At the optB88-vdW on rev-vdW-DF2 geometries level, an ordered monolayer of the alkyne C8H6 (R-C≡CH → RCC* + ½ H2, R = phenyl) on bare Rh(111) (4.6 molecules per nm², 2 per cell) (remark: not checked against measurements; noisy by about 0.05 eV) shows a substrate workfunction (WF) before SAM deposition of 5.47 eV. According to optB88-vdW on rev-vdW-DF2 geometries, an ordered monolayer of the thiol C11H25NS (R-SH → RS* + ½ H2, R = 11-aminoundecyl) on (111) face of bare aluminum (molecular coverage 3.63 nm⁻², 1 per periodic cell) (remark: not checked against measurements; noisy by about 0.05 eV) has a substrate workfunction (WF) before SAM deposition of 4.23 eV. According to optB88-vdW on rev-vdW-DF2 geometries, an ordered monolayer of the thiol C11H25NS (R-SH → RS* + ½ H2, R = 11-aminoundecyl) on (111) face of bare iridium (molecular coverage 5.24 nm⁻², 1 per periodic cell) (remark: not checked against measurements; noisy by about 0.05 eV) has a substrate workfunction (WF) before SAM deposition of 5.77 eV. At the optB88-vdW on rev-vdW-DF2 geometries level, an ordered monolayer of the amine C4H11N (R-NH2 → RNH2*, R = butyl) on (110) face of bare copper (molecular coverage 5.58 nm⁻², 1 per periodic cell) (remark: not checked against measurements; noisy by about 0.05 eV) shows a substrate workfunction (WF) before SAM deposition of 4.74 eV.